Simulation summary

YMgAg6 in C2/m, no. 12 was studied in r2SCAN, where its interband contribution to ε2 at 0.5 eV equals 72, its interband contribution to ε2 at 0.75 eV equals 41, its interband contribution to ε2 at 1 eV equals 42, its interband contribution to ε2 at 1.25 eV equals 37, its interband contribution to ε2 at 1.5 eV equals 21 and its interband contribution to ε2 at 2 eV equals 14.